DFT results

We ran DFT-r2SCAN on Gd$_3$O$_6$Y (R-3) and found that its shear modulus is 59 GPa and its Young's modulus is 155 GPa. We ran DFT-PBEsol on Fe$_2$Hf$_3$Si$_3$ (Cmcm) and found that its net moment is 0.00 μB per atom.